Formula  Case  Functional  Remark  Relative change in ideal tensile strength, (σ_max − σ_max(clean GB))/σ_max(clean GB) [%]
substitutionally W-doped Σ5 (310)[001] symmetric tilt GB in fcc Cu  W boundary coverage Γ = 1/(0.20 nm²), extension normal to the boundary at 0 K with the in-plane lattice clamped, bicrystal with 40 sites, least width 3.6 Å and 12 Å between adjacent boundaries  GGA-PBEsol  not checked against measurements  26.5
substitutional Ga at the Σ9 (221)[1-10] symmetric tilt grain boundary of fcc Al  Ga boundary coverage Γ = 1/(0.48 nm²), extension normal to the boundary at 0 K with the in-plane lattice clamped, bicrystal with 80 sites, least width 5.6 Å and 14 Å between adjacent boundaries  r²SCAN  not checked against measurements; the boundary with Ga gave way in part first, so it may depend much on the loading steps; too small to tell from the scatter between runs  -3.2
substitutionally Th-doped Σ5 (310)[001] symmetric tilt GB in fcc Ir  Th boundary coverage Γ = 1/(0.23 nm²), extension normal to the boundary at 0 K with the in-plane lattice clamped, bicrystal with 44 sites, least width 3.9 Å and 14 Å between adjacent boundaries  r²SCAN  not checked against measurements; the boundary with Th rearranged before its highest stress  -31.5